With HSE06, we obtain for pyrite-type MgTe2 a calculated minimum direct band gap of 1.89 eV. With HSE06, we obtain for LiBaVO4 (I-4) a calculated VBM–CBM gap of 5.54 eV. Calculations on LaNbSiH (P4/nmm) with r2SCAN yield a mass density of 5.92 g cm⁻³, an energy relative to the most stable decomposition products of 30 meV per atom, an E_coh of 5.06 eV atom⁻¹ and a DOS at EF of 0.26 per eV per atom. Calculations on Co3W4N8 (P63/mmc) with r2SCAN yield a V/N of 10.0 A^3/atom.